Computed values

According to r2SCAN meta-GGA, SrAlNbO5 (C2/c) has a volume of 13.3 Å³ per atom.

At the r2SCAN meta-GGA level, La2YMn3P3O3 (Pmmn) shows a density of 5.30 g/cm³, an energy above competing phases of 8 meV/atom and a cohesive energy of 5.58 eV/atom.

At the r2SCAN+U level, TlCrMo2O8 (Pnma) (remark: the magnetic order is undecided) shows a net moment of 0.00 μB per atom.

According to r2SCAN+rVV10, MgUF6 (R-3) has a density of 5.47 g/cm³ and a cohesive energy of 5.55 eV/atom.

According to r2SCAN meta-GGA, Sc2Tl (P63/mmc) has an energy of formation of -0.37 eV per atom.

According to HSE06 hybrid DFT, Cs3Mg2HgBi3 (Pmmn) has a calculated least direct gap of 0.33 eV.

At the r2SCAN meta-GGA level, ordered W1.5Mo1.5C2 (P-6m2) shows an energy of formation of 0.01 eV per atom.

At the r2SCAN meta-GGA level, L21 Fe2TaGa shows an energy of formation of -0.15 eV per atom.

At the r2SCAN+U disordered spins level, FeSbO4 (iron antimonate) (I41md) (transition: Néel) shows a mean-field Néel temperature from disordered spins of 323 K.

According to DFT (PBE), Gd4Mg3Ag9 (Pm-3m) has a bulk modulus of 63 GPa.

At the HSE06 hybrid DFT level, SrMn2Sb2 (I41md) shows a volume of 29.1 Å³ per atom.

At the r2SCAN+rVV10 level, CsBaSb (F-43m) shows a volume of 51.5 Å³ per atom.